DFT results

When Ru₇Au (C2/m) (near configuration) is calculated with PBEsol, the shortest Au···Au pair distance d_min is 2.739 angstrom.